When MgLaCoAl2 in P4/mmm is calculated with PBEsol+DMFT, the maximum dynamically screened moment of a d shell in the paramagnetic state is 0.103 Bohr magnetons, the instantaneous d-shell moment (maximum over sites) is 1.266 Bohr magnetons and the ratio of the quasiparticle effective mass to the band mass is 1.177.